{"compound": "BiSbTe3", "space_group": "P2/m", "system": "Be on Bi's site, an ordered alloy, in the growth that favours it most, with chemical potentials relative to the elements of -0.92 eV for Be and -0.67 eV for Bi", "method": "r²SCAN+rVV10 with HSE06 band edges + a hydrogenic model with r²SCAN's band mass", "remark": "an unsure finite-size correction; not checked against measurements", "defect formation energy of the 0 charge state for E_F at the valence band edge [eV]": 0.97}
{"compound": "amorphous In-Ga-Zn oxide (In:Ga:Zn = 3:1:2)", "system": "O atom (bonded to 1 In and 2 Ga; 3.21 Å from the defect) at an O vacancy (charge 0; the missing O was bonded to 1 In and 2 Zn; nearest metals Zn at 1.7 Å, Zn at 1.8 Å, In at 1.8 Å, In at 3.2 Å and Ga at 3.5 Å)", "method": "HSE06 on r²SCAN geometries", "remark": "such values missed their lab check; a learned potential made the glass", "¹⁷O QCC (C_Q) [MHz]": 5.45}
{"compound": "3C-silicon carbide", "space_group": "F-43m", "system": "pair made of B substituting for Si and P substituting for Si, 3C polytype, charge 0, Cs symmetry, local vibrational mode: the 2nd highest of 4, mostly of atoms other than the defect's P and B, in a phonon gap", "method": "r2SCAN", "kinetic energy distribution (KED) fraction for one carbon atom 1.84 Å from the defect's phosphorus": 0.03}
{"compound": "rhombohedral Bi2Se3", "space_group": "R-3m", "system": "Fe on Bi's site", "method": "DD-RSH-CAM", "remark": "this method missed its lab check", "highest stable charge q [e]": 0.00, "lowest stable charge state q [e]": -1}
{"compound": "gaseous InH2(NHtBu)", "system": "name: (tert-butylamido)dihydridoindium", "method": "binary-encounter-Bethe (BEB) theory on G0W0 levels//ωB97X-D3(BJ)", "remark": "not checked against measurements", "total electron-impact ionization cross section at 70 eV [Å²]": 19.7, "total electron-impact ionization cross section at 100 eV [Å²]": 19.2, "total electron-impact ionization cross section at 200 eV [Å²]": 15.3, "total electron-impact ionization cross section at 500 eV [Å²]": 9.11, "total electron-impact ionization cross section at 1000 eV [Å²]": 5.57}
{"compound": "a-GaZnO (Ga:Zn = 2:1)", "system": "O atom (bonded to 2 Ga and 1 Zn; 2.20 Å from the defect) at interstitial H (charge -1; as a hydroxyl; nearest metals Ga at 2.4 Å, Zn at 2.7 Å, Ga at 2.7 Å, Ga at 3.0 Å and Zn at 3.1 Å)", "method": "r2SCAN", "remark": "not checked against measurements; a learned potential made the glass; metals trap two of the electrons; without the cell's charged background, about 0.2 eV higher per unit of positive charge; with the core hole its sign may differ", "initial-state O 1s core-level binding energy shift relative to the O average in the defect-free film [eV]": 0.51, "O 1s binding energy shift without final-state effects, relative to the same atom in the absence of the defect [eV]": 0.40}
{"compound": "entrance-channel complex of the gas-phase TaH2F3 + H2 → TaH3F2 + HF protolysis", "system": "singlet state", "method": "ωB97X-D3(BJ)", "H–F distance (bond formed in the reaction) [angstrom]": 2.67, "H-F Mayer bond order (bond formed by the reaction)": 0.00}
{"compound": "hydroxylated monoclinic HfO2(-111), with 2.3 terminal OH and 2.3 bridging OH per nm²", "system": "band of the bend of OH bonded to two Hf (mixed with the skeletal bend at Mo bonded to five F and two O; symmetric Mo-F stretch of F bonded to Hf and Mo; the lower in wavenumber of 2 such; one mode per cell) at the reacting site before the step O-MoF5* + H2O → O-MoF4(OH)* + HF (earlier: MoF6 binds at O-H and loses F as HF), 1.3 nm² cell", "method": "r²SCAN+rVV10", "remark": "such values missed their lab check in r2SCAN+rVV10; other bonds also changed, which the equation doesn't show; less sure, as it couples to atoms that were held", "wave number (harmonic) [cm^-1]": 358}